DFT results

Compound; Symmetry; System; Functional; Remark; Result; measured
ordered Rb₂Sn₁.₅Ge₀.₅SbBi; Cm; -; DFT (PBEsol); -; ΔH_f -0.3 eV/atom; -
HfBaP₂; R3̄m; -; OFR2; -; "electronic density of states near the Fermi level (within about 0.2 eV) 0.159 states/eV per atom; average electron speed at the Fermi level 5.148 10⁵ m/s"; -
Ag2ZnSnTe4; I-4; -; r2SCAN meta-GGA; -; ΔH_f -0.3 eV/atom; -
InAlPAs; R3m; -1% biaxial strain in the (0001) plane; r2SCAN meta-GGA; -; "wavenumber of the lowest-lying optical phonon at the Brillouin zone centre (negative if imaginary) 64.32 cm^-1; lattice thermal conductivity (κ_xx + κ_yy + κ_zz)/3 at 300 K 39.32 W/mK; basal-plane (⊥ c) lattice thermal conductivity at T = 300 K 41.37 W/mK; c-axis component of the lattice thermal conductivity tensor at 300 K 35.21 W/mK; directionally averaged lattice thermal conductivity at 300 K without isotope scattering 39.42 W/mK"; -
2H-stannic sulfide; -; +1.6% [112̄0] uniaxial strain; r2SCAN+D3(BJ); -; "E_strained − E_unstrained 2.127 meV/atom; uniaxial stress σ (positive in tension) 1.863 GPa"; -
SnPb₂Mg₂S₅; R3m; +1.2% [0001] uniaxial strain; DFT (PBEsol); without LO-TO splitting; highest-frequency Γ mode without LO–TO splitting 316 cm^-1; -
NiAlW₂; Pmm2; at the lattice parameters of W₂IrNi; optB88-vdW; -; "electronic density of states near the Fermi level (within about 0.2 eV) 0.892 states/eV per atom; average electron speed at the Fermi level 2.697 10⁵ m/s"; -
SrCuSbF; P4/nmm; -; HSE06 hybrid DFT; -; atomic volume 21 Å³ per atom; -
TiSrSi₂O₇; Cmcm; -; r2SCAN meta-GGA; without LO-TO splitting; highest-frequency Γ mode without LO–TO splitting 1251 cm^-1; -
CdMg₂O₃; C2/c; -; r2SCAN meta-GGA; -; atomic volume 11 Å³ per atom; -
CaTiO3; R3c; -; evGW0@r2SCAN; -; calculated min. direct gap 5.147 eV; CaTiO3 (orthorhombic perovskite, Pnma): smallest direct gap = 3.5 eV (Gamma-Gamma, approximate)
karelianite (divanadium trioxide); -; ε_biax = -1% in the (112̄0) plane; PET-OMat-S (machine-learned potential); "doubtful: it relaxed to a cell whose proportions differ from the given one's by over 8%; without LO-TO splitting"; highest-frequency Γ mode without LO–TO splitting 666 cm^-1; -
RbCdIrBr4Cl2; C2; +2.4% biaxial strain in the (100) plane; DFT (PBEsol); -; "wavenumber of the lowest-lying optical phonon at the Brillouin zone centre (negative if imaginary) 27.64 cm^-1; ε_∞ (isotropic average) 3.543; n_avg (long-wavelength limit, mean over directions) 1.882"; -
AuNa₃Se₂; R3̄c; -; HSE06 hybrid DFT; -; calculated bandgap energy 2.9 eV; -
ordered Sn₀.₂₅Ge₀.₇₅; R3̄m; -; HSE12; -; calculated bandgap energy 0.0 eV; -
TiW; Cmmm; -; PET-OMAD-S (machine-learned potential); -; "shear modulus (VRH average) 40.84 GPa; Hill Young's modulus E_H 114.1 GPa; ν (Hill average) 0.397; longitudinal sound velocity v_l (polycrystalline) 4.410 km/s; aggregate shear-wave velocity V_S 1.821 km/s; θ_D from elastic constants 245.4 K"; -
Zn₅CdMgTe₇; R3m; -; r2SCAN meta-GGA; -; ΔH_f -0.6 eV/atom; -
Ba2Ag2IBr5; Cm; -; DFT (PBEsol); -; atomic volume 34 Å³ per atom; -
SrGeNb₂O₈; C2/m; ε_biax = -2% in the (001) plane; HSE06 hybrid DFT; -; "distance from germanium to the furthest atom in its first coordination sphere 1.897 Å; (001) out-of-plane strain 1.471 %"; -
AuPd₃; I4/mmm; 8 GPa; MS1; -; "electronic density of states near the Fermi level (within about 0.2 eV) 1.369 states/eV per atom; average electron speed at the Fermi level 2.768 10⁵ m/s"; -
Zr2Ti4CuAgN2; I4/mmm; -; r2SCAN meta-GGA; -; ΔH_f -0.8 eV/atom; -
K₂GeCl₆; I4/m; +3% [100]/[001] shear strain; r2SCAN meta-GGA; -; "E_strained − E_unstrained 0.521 meV/atom; shearing stress 0.230 GPa"; -
Cu2Si; Fm-3m; -; revTPSS; -; "electronic density of states near the Fermi level (within about 0.2 eV) 0.360 states/eV per atom; average electron speed at the Fermi level 10.80 10⁵ m/s"; -
Au₂SrSi₂; I4/mmm; -; HSE06 hybrid DFT; "doubtful; without LO-TO splitting"; highest-frequency Γ mode without LO–TO splitting 394 cm^-1; -
TiSiP₂; Pm; -; HSE06 hybrid DFT; -; electronic density of states near the Fermi level (within about 0.2 eV) 0.031 states/eV per atom; -
Au₄Pd₆LaCa; Immm; -; DFT (PBEsol); -; θ_D from elastic constants 269.3 K; -
MoTiSb; I4mm; -; HSE06 hybrid DFT; -; "electronic density of states near the Fermi level (within about 0.2 eV) 0.678 states/eV per atom; average electron speed at the Fermi level 4.906 10⁵ m/s"; -
Ge₂Si; P3̄m1; ε_biax = +0.75% in the (0001) plane; r2SCANh; -; calculated bandgap energy 1.1 eV; -
ordered ScAuSn₀.₂₅Ge₀.₇₅; P4̄3m; -; PET-OMat-S (machine-learned potential); -; ΔH_f -0.7 eV/atom; -
MgZn4S4Te; P1; -; r2SCAN meta-GGA; -; "density 4.127 g/cm3; avg. NN distance r_NN 2.379 Å; lattice parameter a 5.593 Å; unit-cell edge length b 6.805 Å; unit cell dimension c 6.850 Å; mean Zn–neighbor distance (4 nearest neighbors) 2.402 Å"; -
SnIn₂ZnO₆; R3; +2.4% [0001] uniaxial strain; MACE-MPA-0 (machine-learned potential); -; atomic volume 13 Å³ per atom; -
V₄TaZr; F4̄3m; -; HSE06 hybrid DFT; -; ΔH_f 0.0 eV/atom; -